Computed values

| Formula | Symmetry | Case | Functional | Remark | Magnetic moment per atom [μB per atom] |
|---|---|---|---|---|---|
| Hf2CrN3 | Immm | +0.75% biaxial strain in the (001) plane | PBEsol | - | 0.4 |
| SrMoF6 | P312 | +1.6% biaxial strain in the (11-20) plane | N12-SX | - | 0.2 |
| IrRuSrO₆ | P312, no. 149 | - | r2SCAN | doubtful | 0.1 |
| Ba2RuZnO6 | Fm-3m | +2% uniaxial strain along [111], other dimensions held | r2SCAN | not the ground state | 0.2 |
| TiMoPtNi | Pmmm | on the lattice of VMoPtNi | WC | - | 0.0 |
| Al₄FeMn | P4/mmm, no. 123 | - | HSE06 | - | 0.2 |
| MoNbSe₂Te₂ | P3m1, no. 156 | - | vdW-DF | - | 0.0 |
| RuLa₂LiO₆ | C2/m, no. 12 | - | LDA | not the ground state | 0.3 |